* InGaAlP3 (Cc, #9): LDA electron band mass 0.11 m₀
* ZnSnN2 (R3m, #160): PET-MAD-S 1.6 (machine-learned potential) E_f -0.02 eV per atom
* CsTiBr3 (P63/mmc, #194): r2SCAN electronic density of states near the Fermi level (within about 0.2 eV) 0.550 states/eV per atom, spin polarization ratio near the Fermi energy 96.68 %
* Sn2NBr, atomically thin sheet, -0.8% in-plane uniaxial strain perpendicular to the shortest lattice vector: PBE (remark: doubtful) electron band mass 0.25 m₀